r2SCAN meta-GGA gives PrCdGa in P6̄2m, hexagonal a states at the Fermi level per eV per atom of its element (Pr 5d) of 0.25, a states at the Fermi level per eV per atom of its element (Cd 4d) of 0.003, a states at the Fermi level per eV per atom of its element (Ga 4s) of 0.002 and a states at the Fermi level per eV per atom of its element (Ga 4p) of 0.10. r2SCAN meta-GGA predicts that Ti₅TaRu₄ in P4/mmm, tetragonal has a states at the Fermi level per eV per atom of its element (Ti 3d) of 0.51, a states at the Fermi level per eV per atom of its element (Ta 5d) of 0.72 and a states at the Fermi level per eV per atom of its element (Ru 4d) of 0.14.